Simulation summary

PBEsol predicts that Ir2NiGa (space group P4/mmm) has a bulk modulus of 277 GPa. r2SCAN predicts that tetragonal Ag2Ru5 (space group I4/mmm, tetragonal) has a bulk modulus of 213 GPa. PBEsol predicts that triclinic ordered Al0.5Ga1.5Se3 (space group P1, triclinic) has a bulk modulus of 32 GPa. PET-MAD-S 1.6 (machine-learned potential) gives monoclinic Sn5Pb3Si2 (space group Cm, monoclinic) a bulk modulus of 43 GPa. r2SCAN+D3(BJ) gives monoclinic N2Se3O2 (space group C2/c, monoclinic) a bulk modulus of 16 GPa. PET-OMat-S (machine-learned potential) predicts that Sr3CaNi4C4 (space group I-42m) has a bulk modulus of 86 GPa. PBEsol+D3 gives rhombohedral ZnSb2Te (space group R3m, rhombohedral) a bulk modulus of 49 GPa. SevenNet-0 (machine-learned potential) gives hexagonal HfCu2Al (space group P63/mmc, hexagonal) a bulk modulus of 150 GPa.